HSE06 gives NaSrCoH6 (F-43m) a theoretical least direct gap of 4.47 eV and a theoretical band gap with spin-orbit coupling of 4.43 eV.

r²SCAN predicts that MgGa2S4 (I-4) has a formation energy of -1.08 eV per atom.